Within HSE, Au on Si's site next to interstitial Mn in diamond cubic Si (Fd-3m) (charge +1, spin 3/2, about C3v symmetry, nucleus: Au with 4 Si at 2.34 to 2.50 Å and 1 Mn at 2.57 Å, part of the defect, 2.57 Å from the atom with the most spin) (remark: transition-metal guests' couplings missed their lab check; may be spin-contaminated; sensitive to the k-mesh; the orbital term is left out, and may be large) is found to have a smallest-magnitude principal value of the ¹⁹⁷Au hyperfine tensor of 17.7 MHz, a ¹⁹⁷Au principal hyperfine coupling constant of intermediate magnitude of 17.7 MHz, a ¹⁹⁷Au principal hyperfine coupling constant of largest magnitude of 28.0 MHz and a core-polarization term of ¹⁹⁷Au A_iso of 3.15 MHz.
Within r²SCAN, an H atom (neighbours Zn at 1.67 Å (which has 3 O), In at 2.14 Å (5 O); nearest O at 2.39 and 2.71 Å) at an O vacancy with one H 2.0 Å away (charge 0; as H on metal; the missing O was bonded to 3 In and 1 Zn; the metals nearest to the vacant site are In at 1.9 Å, Ga at 1.9 Å, In at 2.5 Å, In at 3.0 Å and Zn at 3.0 Å) in a-InGaZnO (In:Ga:Zn = 4:1:1) (remark: not checked against measurements; a learned potential made the glass; the structure isn't a minimum in HSE06; it may ionize in a larger cell; this form is never the stable one in HSE06) is found to have a ¹H isotropic hyperfine coupling constant of 97 MHz, a ¹H hyperfine coupling tensor principal component (smallest in magnitude) of 95.0 MHz, an intermediate-magnitude principal value of the ¹H hyperfine tensor of 95.0 MHz and a largest-magnitude principal value of the ¹H hyperfine tensor of 102 MHz.
Within r2SCAN+rVV10, the reaction SiH3* → SiH2* + H* (decomposition of an adsorbed fragment; the group's H moves to a surface Ga atom that is three or more bonds from its site, and its Si atom bonds to a surface N atom that is two bonds from its site) at two bonded surface atoms (Ga-H and N-SiH3) on otherwise clean GaN(10-10) (1.32 nm² cell) (remark: not checked against measurements) is found to have a reaction energy ΔE of 0.65 eV and a ΔEr to the product at the lowest-energy site found of -0.46 eV.
The ligand transfer F* + BCl3 → Cl* + BFCl2, which hands Cl to a top Cd atom (originally bonded to 7 F) on CdF2(111) facet (1.50 nm² surface cell) was studied in RPBE//r2SCAN+rVV10 (remark: r2SCAN+rVV10 missed its lab check on barriers; a barrierless path may exist; the saddle may be that of another motion), where its forward activation barrier starting from the adsorbed reactant equals -0.14 eV, its ΔETS (relative to the separated reactants) equals -0.20 eV and its barrier for the reverse step, starting from the adsorbed products equals 0.58 eV.
Within transition-state theory on HSE06-D3(BJ)//r2SCAN+rVV10, the reaction Mg-O-H* + Ti(OMe)4 → Mg-O-Ti(OMe)3* + MeOH (next cycle's ligand exchange; following O-H* + MgCp2 → O-Mg(C5H5)* + CpH and then O-Mg(C5H5)* + H2O → O-Mg(OH)* + CpH; the grafted Mg is bonded to two O and one OH of the surface) on α-cristobalite SiO2(101) with 4.9 single silanols per nm² (1.63 nm² cell) (remark: r2SCAN+rVV10 missed its lab check on barriers; the products lie above the transition state; the starting surface has a lower form) is found to have a log10 of the first-order rate constant in s⁻¹ for barrier crossing from the adsorbed state at 100 °C of 2.7, a log10 of the first-order rate constant in s⁻¹ for barrier crossing from the adsorbed state at 200 °C of 4.8, a log10 of the first-order rate constant in s⁻¹ for barrier crossing from the adsorbed state at 300 °C of 6.1 and a log10 of the first-order rate constant in s⁻¹ for barrier crossing from the adsorbed state at 400 °C of 7.1.
Within r2SCAN with HSE06 band edges, interstitial Pd in alpha-quartz GeO2 (P3121) (remark: a lower state may be missing; a charge may not be stable) is found to have a minimum stable charge q_min of -2 e.
Within RPBE//rev-vdW-DF2, the reaction Al(dmap)I2* → AlI2* + dmap* on Al/Cu-terminated θ-CuAl2(101) (dmap: 1-dimethylamino-2-propoxide) (remark: an earlier saddle may be higher) is found to have an energy of the activated complex relative to the reactant in the gas phase of 0.80 eV.
Within r2SCAN with a full core hole, an O atom (neighbours Zn at 1.90 Å (which has 4 O), Ga at 2.06 Å (5 O), In at 2.15 Å (6 O), In at 2.33 Å (6 O)) in a-InGaZnO (In:Ga:Zn = 2:3:1) (defect-free, quenched sample 6, rearranged to a lower-energy structure, broadened by 1 eV, energy axis aligned to the experimental ZnO peak) (remark: not checked against measurements; a learned potential made the glass) is found to have an O K-edge absorption cross section at the 1st of 3 peaks of 1.21 Mb, a cross section at the 2nd of 3 maxima in the O K-edge NEXAFS of 0.79 Mb and an O K-edge absorption cross section at the 3rd of 3 peaks of 0.37 Mb.
Within r2SCAN+rVV10 with PBEsol's Born charges and ε∞, perovskite-phase BaTiO3 with 1 aluminum and 1 niobium co-substituted for titanium in every 8 formula units (stress-free monoclinic cell (Cm), most stable ordering examined, a ≤ b ≤ c in pseudocubic notation, constant-strain values for one domain at 0 K) (remark: this method missed its lab check; the cell is polar, so this may be a frozen ferroelectric's response) is found to have a lowest principal static k-value of 39.9, an intermediate principal static relative permittivity of 76.5 and a largest eigenvalue of the static dielectric tensor of 86.2.
Within r²SCAN, an arsenic-on-oxygen substitution (As(O)) in monoclinic ZrO2 (P21/c) (on O bonded to 3 Zr at 2.09 Å on average, magnetization 1 μB per cell at charge +2 and 0 μB per cell at charge +1) (remark: it has rearranged away from the named sites; one charge is never the lowest (negative U); such values missed their lab check) is found to have a full width at half maximum of the emission band at 0 K for electron capture at charge +2 of 0.42 eV.
The F-O pair (F off-centre on a vacant Co site and interstitial O) in Co (Fm-3m) (108-site cell, d(F–O) = 3.79 Å, 1 host neighbor in common, CN(F–Co) = 4, CN(O–Co) = 6) was studied in PBEsol on rescaled r2SCAN geometries (remark: not checked against measurements; may include binding to the vacancy beside F; the interaction reaches far, so further shells and periodic images may matter), where its binding energy (positive for attraction) equals -0.029 eV.
An interstitial phosphorus atom (P(i)) in Ti2AlC (P63/mmc) (most stable position, P coordination: 3 Al + 6 Ti, P source: P2(g)) was studied in RPBE on rescaled r2SCAN geometries (remark: not checked against measurements), where its dissolution energy neglecting zero-point vibrations equals -0.89 eV and its solution energy including r2SCAN zero-point energy equals -0.86 eV.
one Ge atom inserted into a silicon-rich a-SiN:H network containing 13% hydrogen (charge state +1, EF at midgap, averaged over the lowest-energy site of each cell) was studied in DD-PBE0 on r2SCAN geometries (remark: not checked against measurements; the glass is a bond-switching model; an electronic state is unsure), where its solution energy relative to a free germanium atom equals -1.30 eV.
A lanthanum monovacancy adjacent to a hafnium-on-lanthanum substitution (V(La)–Hf(La)) in hexagonal La2O3 (charge +1, spin 1/2, about C1 symmetry, nucleus: La with 8 O at 2.29 to 2.95 Å, 2.79 Å from the atom with the most spin) was studied in r2SCAN on HSE06 geometries (remark: a lower, rearranged state exists), where its Voronoi spin population of the atom equals -0.001 electrons.
W on Al's site in Al8SbAs7 (F-43m) (an ordered alloy, on the 16e site with 3 As + 1 Sb neighbours at a mean 2.49 Å) was studied in HSE, where its highest stable defect charge state equals 1 e and its minimum stable charge q_min equals 0.00 e.
Within scalar-relativistic ωB97M-V, a free pair of neutral lutetium atoms (lowest state found, impact parameter b = 0, vs. Ecm) (remark: not checked against measurements) is found to have a minimum approach distance at an energy of 1000 eV of 0.745 Å and a minimum approach distance at an energy of 3000 eV of 0.567 Å.